DFT results

Within RPBE, Te diffusion along the Σ5 (310)[001] symmetric tilt grain boundary in fcc Rh (remark: the same calculation in r2SCAN missed its lab check) is found to have an energy of the substitutional Te above the most stable state of Te there of 0.00 eV, an energy of the pair of substitutional Te and a vacancy on Rh sites above the most stable state of Te there of 0.65 eV and an energy of the Te interstitial or interstitialcy above the most stable state of Te there of 1.02 eV.